Simulation summary

| formula | symmetry | system | method | remark | result |
|---|---|---|---|---|---|
| WMoTe4 | Pmn21 | sheet, 3 layers | optB86b-vdW | - | WF 4.59 eV |
| AuCuSn2 | #164 | - | LDA | doubtful: it includes the strain energy of another functional's geometry | E_form -0.17 eV atom⁻¹ |
| ZrTiS3Se | #156 | - | r2SCAN+rVV10 | - | calculated maximum gap around the Fermi energy 0.258 eV; calculated energy gap between occupied and unoccupied states 0.258 eV |
| In4GaAlAs6 | #1 | neutral native Al interstitial, 24-atom cell | r2SCAN | - | calculated maximum gap around the Fermi energy 0.480 eV; calculated energy gap between occupied and unoccupied states 0.000 eV |